Within Boltzmann transport with scattering in proportion to the density of states (r2SCAN's bands fitted to HSE06's, with spin-orbit coupling), Bi2S3 (bismuth sulfide) (R-3m) (temperature: 300, bands: hse06, doping: 19) is found to have a Seebeck coefficient α at 300 K for 10¹⁹ cm⁻³ electron doping with relaxation time τ ∝ 1/DOS of -113 μV K⁻¹ and a S (p = 10¹⁹ cm⁻³, T = 300 K, 1/τ ∝ DOS) of 203 μV K⁻¹. Within DFT-r2SCAN, Pd8Pt11Zn5 intermetallic (P4/mmm) is found to have a formation energy per atom of -0.31 eV/atom. Within a relaxation time of 10 fs in r2SCAN, BaCdTe2 (barium cadmium telluride) (I4/mcm) (temperature: 300, doping: 20) is found to have an n-type PF_max (300 K, τ = 10 fs) of 21.5 μW/(cm K²) and a power factor S²σ at optimal hole doping at 300 K for a relaxation time of 10 fs of 8.8 μW/(cm K²). Within DD-r2SCANH with spin-orbit coupling, HgAl2O4 (mercury aluminum oxide) (Fd-3m) is found to have a DD-r²SCANH Eg(min. direct) − Eg(fundamental) of 0.00 eV. Within r2SCAN+rVV10, BiBrF2 (Aem2) is found to have a magnetic moment per atom of 0.00 Bohr magnetons per atom. AuReO4 (gold rhenium oxide) (Cmcm) was studied in DFT-r2SCAN, where its atomic volume equals 16.9 Å3/atom. Within DFT-r2SCAN, CaCoCuO6Sm (Cm) is found to have a formation energy per atom of -2.03 eV/atom. KNbO2 (potassium niobium oxide) (P-6m2) was studied in rev-vdW-DF2, where its calculated energy band gap equals 1.22 eV.